Simulation summary

At the EAM (force field) level, monoclinic Al2 Ti2 W1 (C2/m) (remark: doubtful: it relaxed to a cell whose proportions differ from the given one's by over 8%) shows a frequency of the lowest Γ-point optical mode (negative values denote imaginary frequencies) of 79.35 1/cm.
At the PBEsol level, tetragonal Ru4 Ta1 W4 (I4/mmm) shows a frequency of the lowest Γ-point optical mode (negative values denote imaginary frequencies) of -81.39 1/cm.
At the MACE-MPA-0 (machine-learned potential) level, trigonal C1 N5 Ti3 V3 (P3m1) shows a frequency of the lowest Γ-point optical mode (negative values denote imaginary frequencies) of 93.15 1/cm.
At the PBEsol level, tetragonal Mn1 N1 Rh1 Sr2 (P4/mmm) shows a frequency of the lowest Γ-point optical mode (negative values denote imaginary frequencies) of -27.75 1/cm.